First-principles data

Formula  System  Method  Remark  Quadrupole coupling C_Q of ¹⁷O [MHz]
InGaZnO$_{4}$ in a low-density amorphous state at 5.53 g/cm³  O atom (bonded to 2 In, 1 Ga and 1 Zn; 3.53 Å from the defect) at an O vacancy holding one H (charge -1; as H on metal; the missing O was bonded to 2 In and 1 Ga; nearest metals In at 1.4 Å, In at 2.1 Å, Ga at 2.7 Å, Ga at 3.2 Å and Zn at 3.2 Å)  LAK on r2SCAN geometries  such values missed their lab check; a learned potential made the glass; it may ionize in a larger cell; metals trap two of the electrons, and in HSE06 such forms are almost never as stable as charge +1  -2.81